DFT results

Calculations on LiCa2SbO (P4/mmm) with rMS-RPBEl yield a m$_{e}$* of 0.17 m_0.
With PBEsol, we obtain for LiTlI$_{2}$ (lithium thallium iodide) (Cmcm, orthorhombic) a m$_{e}$* of 0.38 m_0.
Calculations on AsCa$_{3}$La$_{3}$P$_{2}$S$_{3}$ (Cm, monoclinic) with r2SCAN (remark: doubtful) yield a m$_{e}$* of 0.37 m_0.
Calculations on K2Au2SeS3 (Amm2) with TASK yield a m$_{e}$* of 0.77 m_0.